| crystal | space group | theory | magnetic moment per atom [μ_B/atom] |
|---|---|---|---|
| ordered Ga0.5Al0.5Te | R3m, No. 160 | r²SCAN+rVV10 | 0.00 |